Calculations on GaAl5P6 [Cm] with optB88-vdW yield a reciprocal of the direction-averaged inverse hole effective mass of 0.328 m0. With PBE, we obtain for SnGe5 [C2/m] (-1% biaxial strain in the (001) plane) a longest Sn bond length in the first coordination shell of 2.676 Å and an out-of-plane strain ε⊥ for the (001) orientation of 0.709 %. Calculations on Al2Ni3Ti3 [Pm, no. 6] (+2% (001) biaxial strain) with SevenNet-0 (machine-learned potential) yield a strain energy of 3.908 meV per atom and an average in-plane normal stress (+ tensile, − compressive) of 2.073 GPa. Calculations on CuInO [C2/c, no. 15] (external pressure of 8 GPa) with PBEsol yield an electronic density of states near the Fermi level (within about 0.4 eV) of 0.195 states/eV per atom. Calculations on magnesium germanium nitride [R3m, no. 160] ((0001) biaxial strain, ε∥ = +1.5%, ε⊥ = 0) with r²SCAN yield a lowest zone-centre optic mode frequency (negative when imaginary) of 157.2 cm⁻¹. Calculations on CdCl4Ni [C2/m, no. 12] (-2.4% uniaxial deformation along [010]) with LDA yield a magnetic moment per atom of 0.33 Bohr magnetons per atom. With PET-OMat-S (machine-learned potential), we obtain for H8Mg2SnSr [P-3m1, no. 164] a formation energy of 0.06 eV/atom. Calculations on ordered Ge0.75Si0.25 [P-6m2, no. 187] (-1% uniaxial deformation along [0001]) with PBEsol yield a strain energy of 1.093 meV per atom and a longitudinal stress in uniaxial tension (+) or compression (−) of -1.611 GPa.